Simulation summary

Within r2SCAN on r2SCAN+rVV10 geometries, intact adsorbed ClF3 on fluorinated monoclinic HfO2(-111), with 18.3 F per nm² (coverage 0.76 per nm²) (remark: the surface is metastable, as it has a lower form; partly dissociated, with a bond stretched by over 18%; a bond of the surface opens) is found to have an adsorbate-induced VL shift vs. the surface before adsorption of -0.62 eV. Within PBEsol on HSE06 geometries, the beryllium–vacancy complex (Be<sub>Ga</sub>–Va<sub>O</sub>) in beta-Ga<sub>2</sub>O<sub>3</sub> [No. 12] (charge 0, spin 1/2, on the Ga site with 4 O at a mean 1.84 Å and the O site with 3 Ga at a mean 1.91 Å, about Cs symmetry, nucleus: O with 3 Ga at 1.83 to 1.93 Å, 1.93 Å from the atom with the most spin, mean of 2 alike) (remark: this charge is never the stable one) is found to have a Fermi contact hyperfine coupling a<sub>iso</sub> of ¹⁷O of -55.7 MHz, a ¹⁷O dipolar hyperfine coupling T (A∥ = a<sub>iso</sub> + 2T) of -2.74 MHz, a ¹⁷O nuclear quadrupole coupling e²Qq/h of 6.81 MHz and a Voronoi spin population of the atom of 0.030 electrons. the protonolysis reaction HfCl<sub>3</sub>I(g) + HI(g) → HfCl<sub>2</sub>I<sub>2</sub>(g) + HCl(g) was studied in ωB97M-V//ωB97X-D3(BJ) (remark: this method missed its lab check on transition metals' reaction enthalpies), where its enthalpy change of the reaction at 298 K equals 18.7 kJ/mol, its ΔG<sub>rxn</sub> (100 °C, 1 bar) equals 19.6 kJ/mol, its ΔG<sub>rxn</sub> (200 °C, 1 bar) equals 20.2 kJ/mol, its ΔG<sub>rxn</sub> (300 °C, 1 bar) equals 20.7 kJ/mol and its ΔG<sub>rxn</sub> (400 °C, 1 bar) equals 21.3 kJ/mol. Within harmonic transition-state theory on optB88-vdW//rev-vdW-DF2, the reaction CoCp(CO)2* → Co(cyclo[CCHCHCHCH])(CO)2* + H* on Co/Si-terminated CoSi(100) precovered with 20.5 Co per nm² (A = 1.56 nm²) (remark: the same calculation in rev-vdW-DF2 missed its lab check on clean surfaces' barriers; a pose with a barely broken bond is lower; an adsorbate's ring lies on the surface, and has nearly left its metal; an adsorbed state may be short-lived; it may split as it lands; may be too fast, as any rise to the separated fragments isn't counted) is found to have a log10 k<sub>fwd</sub> (s⁻¹) at 200 °C of 7.0, a log10 k<sub>fwd</sub> (s⁻¹) at 300 °C of 7.9 and a log10 k<sub>fwd</sub> (s⁻¹) at 400 °C of 8.6. the reaction NiCp(NO)* → Ni(cyclo[CCHCHCHCH])(NO)* + H* on Ni-terminated δ-Ni2Si(100) (axes b < a < c) precovered with 4.8 I per nm² (A = 1.05 nm²) was studied in rev-vdW-DF2 (remark: this method missed its lab check on clean surfaces' barriers), where its forward activation barrier from the adsorbed reactant equals 1.34 eV and its apparent activation energy relative to the gas-phase reactant equals -0.08 eV. The fluorine–fluorine complex (F<sub>O</sub>–F<sub>O</sub>) in theta-Al<sub>2</sub>O<sub>3</sub> (charge -1, spin 1/2, on the O site with 3 Al at a mean 1.83 Å and the O site with 3 Al at a mean 1.79 Å, about C1 symmetry, nucleus: Al with 3 O at 1.79 to 1.85 Å and 1 Al at 2.46 Å, 2.46 Å from the atom with the most spin) was studied in r2SCAN on HSE06 geometries, where its ²⁷Al nuclear quadrupole coupling constant (NQCC) equals 12.4 MHz and its Voronoi spin population of the atom equals 0.153 electrons. Al(CH3CH(CH2)CH3)(Me-amd) adsorbed on Al/Cu-terminated θ-CuAl2(101) (Me-amd: N,N'-dimethylacetamidinate) was studied in rev-vdW-DF2 (remark: this method missed its lab check), where its formation energy relative to Al(s), CH<sub>4</sub>(g), NH<sub>3</sub>(g) and H<sub>2</sub>(g) equals 4.56 eV. a freestanding Hf<sub>0.5</sub>Zr<sub>0.5</sub>O<sub>2</sub> membrane with (111) faces and 6 cation layers, derived from the monoclinic P21/c polymorph (Hf and Zr in alternate planes, bare, doped with 1 Ti for Hf per 49 Å² cell, dopants in the second cation layer) was studied in r2SCAN on r2SCAN+rVV10 geometries (remark: not checked against measurements), where its solution energy with chemical potentials set by rutile TiO<sub>2</sub> and m-HfO<sub>2</sub> equals 0.162 eV per Ti and its change in vacuum-level offset upon doping (face nearer the dopants minus far face) equals 0.13 eV. A Zn atom (bonded to 5 O at 2.01 to 2.23 Å) in a-In–Ga–Zn–O with cation ratio In:Ga:Zn = 5:1:6 (non-defective cell, melt-quench realization 5) was studied in HSE06 on r2SCAN geometries (remark: such values missed their lab check; a learned potential made the glass), where its ⁶⁷Zn NMR quadrupolar coupling parameter C_Q equals 13.3 MHz. Within r²SCAN, Ge on Ga's site at the As core of the 30° Shockley partial in GaAs [F-43m] (Burgers vector 1/6⟨112⟩, line along ⟨110⟩, glide plane (111), core structure: glide set, with its core atoms paired along the line, one defect per 16.0 Å of line) (remark: this method missed its lab check in Si; only the best place tried, as it's hardly bound or is repelled; includes the potential of a charged line, which depends on the cell) is found to have a dislocation binding energy of the defect with charge +1, positive if attractive of 0.01 eV. Nickel at an interstitial site in B3 AlP (electrically neutral) was studied in r²SCAN (remark: rough, as an atom is too loosely held to be harmonic), where its k<sub>stretch</sub>(Ni–P) for the 4 nearest P atoms equals 1.9 eV/Å² and its k<sub>stretch</sub>(Ni–Al) for the 6 nearest Al atoms equals 0.2 eV/Å². Within PBEsol ΔSCF on r2SCAN+rVV10 geometries, a surface Zr atom (bonded to 6 O, and to C of the adsorbate; 0.7 Å below the adsorbate-free surface's top heavy atom; one of 2 alike) beside the adsorbed product of the step ZnEt* → Zn* + Et* (earlier: ZnEt2 dissociates at its bond to Et) on clean (-111) face of ZrO<sub>2</sub> in the monoclinic phase (at a coverage of 0.75/nm²) (remark: its lab check passed, but had no case like this; its calibration, in a metal, may not carry over; the product may have lower forms; less sure for a transition metal in a compound) is found to have a Zr 3d5/2 binding energy (referenced to the vacuum level of the adsorbate-free surface, calibrated to one measured line) of 186.04 eV. Within harmonic transition-state theory on rev-vdW-DF2, the reaction AlH(CH<sub>3</sub>)<sub>2</sub>* → AlH(CH<sub>3</sub>)* + CH<sub>3</sub>* on Al-terminated RuAl(100) precovered with 11.2 CO per nm² (A = 1.07 nm²) (remark: this method missed its lab check on clean surfaces' barriers; an adsorbed state may be short-lived; the layer rearranges into a higher form than its reference, and a lower one may exist; the barrier may be too low, as DFT didn't follow the whole path) is found to have a log10 k<sub>fwd</sub> (s⁻¹) at 200 °C of -10.1, a log10 k<sub>fwd</sub> (s⁻¹) at 300 °C of -6.4 and a log10 k<sub>fwd</sub> (s⁻¹) at 400 °C of -3.8. Within optB88-vdW//rev-vdW-DF2, HCOOH* → HCO* + OH* on the Mo(321) surface with 2.4 (Cp) nm⁻² preadsorbed (A = 1.67 nm²) (remark: the same calculation in rev-vdW-DF2 missed its lab check on clean surfaces' barriers; the layer has a lower arrangement that the search missed; the clean surface's cell may differ in width) is found to have a change in transition-state energy from the clean surface, with both energies relative to the gas of -0.10 eV. An O atom (bonded to 1 In and 2 Ga at 1.85 to 2.26 Å) in amorphous In-Ga oxide (In:Ga = 1:2) (defect-free, quenched sample 3) was studied in r²SCAN (remark: such values missed their lab check; a learned potential made the glass), where its ¹⁷O C_Q equals 6.01 MHz and its EFG asymmetry parameter η equals 0.24. An H atom (neighbours Zn at 1.84 Å (which has 3 O), In at 1.89 Å (4 O); nearest O at 2.88 and 2.92 Å) at an O vacancy holding two H (charge +2; as one H on metal and a hydroxyl; the missing O was bonded to 3 In and 1 Zn; nearest metals Zn at 1.9 Å, In at 2.1 Å, In at 2.2 Å, Ga at 3.7 Å and In at 3.8 Å) in amorphous In-Ga-Zn oxide (In:Ga:Zn = 2:1:2) was studied in r²SCAN (remark: such values missed their lab check, which had only other elements; a learned potential made the glass), where its quadrupolar coupling C_Q(²H) equals 0.051 MHz and its EFG asymmetry parameter η equals 0.28.